In4TeSSe2 (space group Cm, No. 8), two-dimensional crystal, 1 layer by PBE+D4 => electron effective mass 0.20 m0
Y2Sc3InN6 (space group Pm, No. 6) by DFT-PBE => electron effective mass 0.50 m0
ordered GaTe0.5Se0.5 (space group P-3m1, No. 164) by PBE+D3(BJ) => electron effective mass 0.08 m0
Yb4S3O (space group Pm-3m, No. 221) by revTPSS => electron effective mass 0.35 m0
ordered Sc0.5In0.5N (space group R3m, No. 160) by DFT-PBEsol => electron effective mass 0.20 m0
Li8SeS3 (space group Pm-3m) by PBE+D3(BJ) => electron effective mass 0.43 m0
In2Al3As5 (space group Imm2) by DFT (LDA) => electron effective mass 0.06 m0
La2ScInO6 (space group P21/c) by DFT-PBEsol (remark: doubtful) => electron effective mass 0.88 m0
SnZnSe2 (space group R3m, No. 160), two-dimensional crystal, 1 layer by DFT (LDA) => electron effective mass 0.41 m0
Ga4Al2P3Sb2As (space group Cm, No. 8) by DFT (LDA) => electron effective mass 0.15 m0
Y4In4AlGaN10 (space group P2/m, No. 10) by DFT-PBEsol => electron effective mass 0.17 m0
Fe2SbAsS2 (space group Pc, No. 7) by DFT (LDA) => electron effective mass 0.92 m0
LuNbO4 (space group P2/c, No. 13) by DFT-PBE => electron effective mass 2.26 m0
MgCd2ZnTe4 (space group Cm, No. 8) by revPBE+D3(BJ) => electron effective mass 0.10 m0
CrPS4 (space group C2/m), sheet, 2 layers by rev-vdW-DF2 => electron effective mass 0.88 m0
Ge2CO2 (space group I-4m2, No. 119) by r2SCAN+D3(BJ) => electron effective mass 0.30 m0
Al5SbPAs3 (space group Cm, No. 8) by DFT-r2SCAN (remark: doubtful) => electron effective mass 0.33 m0
GeSnSiN4 (space group Cm, No. 8) by r2SCAN+rVV10 => electron effective mass 0.19 m0
TiGeN2O (space group Cc, No. 9) by DFT-PBEsol (remark: doubtful) => electron effective mass 2.12 m0
Zn2GaIn3O8 (space group R-3m) by DFT-PBE => electron effective mass 0.18 m0
MgVPO6 (space group Cm, No. 8) by DFT-r2SCAN (remark: doubtful) => electron effective mass 2.68 m0
GeSb2SeTe3 (space group R3m) by WC (remark: doubtful: the gap is so narrow that the bands may be inverted) => electron effective mass 0.12 m0
In3Al2GaN6 (space group P31m) by PBEsol+D3(BJ) => electron effective mass 0.13 m0
Na3LiNb4O12 (space group R3) by DFT-PBEsol => electron effective mass 1.02 m0
Li2TaNbO6 (space group R-3, No. 148) by MS2 => electron effective mass 0.61 m0
Ca4SiIBr3 (space group P-43m, No. 215) by DFT (LDA) => electron effective mass 0.15 m0
Mg2AlIn3S8 (space group R-3m) by DFT-PBE => electron effective mass 0.39 m0
ZrSSe (space group P3m1, No. 156), two-dimensional crystal, 5 layers by rev-vdW-DF2 => electron effective mass 0.43 m0
RbK5F6 (space group C2/m) by DFT-r2SCAN => electron effective mass 0.53 m0
NaLiTaNbO6 (space group C2, No. 5) by DFT (LDA) (remark: doubtful) => electron effective mass 2.98 m0
CaPbZr2O6 (space group Pmm2, No. 25) by LDA+U (remark: doubtful) => electron effective mass 0.93 m0
Rb4WSeO6 (space group P3, No. 143) by DFT-PBE (remark: doubtful) => electron effective mass 6.97 m0